Calculations on SrCaFeNbO6 (F-43m) with r2SCAN+U yield an iron 3d occupation number per atom of 5.6, a mean energy of the filled iron 3d states measured from the valence band edge of -5.40 eV, a niobium 4d occupation number per atom of 2.6, a mean energy of the filled niobium 4d states measured from the valence band edge of -3.95 eV, an oxygen 2p occupation number per atom of 5.1 and a mean energy of the filled oxygen 2p states measured from the valence band edge of -2.36 eV.